Calculated properties

At the r²SCAN level, CuAgAuZn<sub>2</sub> (Cmcm, No. 63) shows a Cu 3d orbital occupancy per atom of 9.8, an occupied Cu 3d band centre relative to E<sub>F</sub> of -2.91 eV, an Ag 4d orbital occupancy per atom of 9.9, an occupied Ag 4d band centre relative to E<sub>F</sub> of -5.31 eV, an Au 5d orbital occupancy per atom of 9.8 and an occupied Au 5d band centre relative to E<sub>F</sub> of -5.29 eV.
At the r²SCAN level, Co<sub>6</sub>Zn<sub>5</sub>Ge (P2/m, No. 10) shows a Ge 4p orbital occupancy per atom of 3.6 and an occupied Ge 4p band centre relative to E<sub>F</sub> of -4.77 eV.
At the r²SCAN level, Hf3Ru4Sn (Pmmm) shows a Sn 5p orbital occupancy per atom of 2.7 and an occupied Sn 5p band centre relative to E<sub>F</sub> of -4.46 eV.
According to r²SCAN+rVV10, C5H5CoN2S2 (P21/c) has a H 1s orbital occupancy per atom of 0.7, a H 1s-band center vs. VBM (occupied states) of -6.55 eV, a S 3p orbital occupancy per atom of 3.4 and a S 3p-band center vs. VBM (occupied states) of -3.41 eV.
At the r²SCAN+rVV10 level, TaPtTe2 (P21/c) shows a Te 5p orbital occupancy per atom of 4.2 and an occupied Te 5p band centre relative to E<sub>F</sub> of -3.87 eV.
At the r²SCAN+rVV10 level, Tl<sub>2</sub>Sn<sub>2</sub>S<sub>3</sub> (C2/c, No. 15) shows a S 3p orbital occupancy per atom of 4.6 and a S 3p-band center vs. VBM (occupied states) of -2.69 eV.
At the r²SCAN+rVV10 level, KNaGa2Cl8 (R-3) shows a K 3p orbital occupancy per atom of 6.0, a K 3p-band center vs. VBM (occupied states) of -11.40 eV, a Ga 4s orbital occupancy per atom of 0.8, a Ga 4s-band center vs. VBM (occupied states) of -7.40 eV, a Ga 4p orbital occupancy per atom of 1.5 and a Cl 3p orbital occupancy per atom of 5.5.
According to r²SCAN, Hf<sub>2</sub>ZnN (P6<sub>3</sub>/mmc, No. 194) has a Hf 5d orbital occupancy per atom of 2.9, an occupied Hf 5d band centre relative to E<sub>F</sub> of -2.70 eV, a Zn 3d orbital occupancy per atom of 9.9, an occupied Zn 3d band centre relative to E<sub>F</sub> of -6.93 eV, a N 2p orbital occupancy per atom of 4.1 and an occupied N 2p band centre relative to E<sub>F</sub> of -5.68 eV.
According to r²SCAN, TiCrRuAl (F-43m, No. 216) has a Ti 3d orbital occupancy per atom of 2.9, a Ti 3d-band center vs. VBM (occupied states) of -2.26 eV, a Cr 3d orbital occupancy per atom of 5.0, a Cr 3d-band center vs. VBM (occupied states) of -2.53 eV, a Ru 4d orbital occupancy per atom of 7.5 and a Ru 4d-band center vs. VBM (occupied states) of -2.73 eV.
At the r²SCAN level, Re<sub>3</sub>Se<sub>4</sub>Br (P2<sub>1</sub>/c, No. 14) shows a Re 5d orbital occupancy per atom of 5.6, a Re 5d-band center vs. VBM (occupied states) of -2.97 eV, a Se 4p orbital occupancy per atom of 4.3, a Se 4p-band center vs. VBM (occupied states) of -2.84 eV, a Br 4p orbital occupancy per atom of 5.3 and a Br 4p-band center vs. VBM (occupied states) of -2.94 eV.
According to r²SCAN, Fr2TlGdF6 (Fm-3m) has a Tl 6s orbital occupancy per atom of 1.9, a Tl 6s-band center vs. VBM (occupied states) of -2.10 eV, a Tl 6p orbital occupancy per atom of 0.5, a Tl 6p-band center vs. VBM (occupied states) of -3.84 eV, a Gd 5d orbital occupancy per atom of 1.1 and a Gd 5d-band center vs. VBM (occupied states) of -3.43 eV.
According to r²SCAN, Eu2Mo4O15 (P-1) has an O 2p orbital occupancy per atom of 4.7 and an O 2p-band center vs. VBM (occupied states) of -2.13 eV.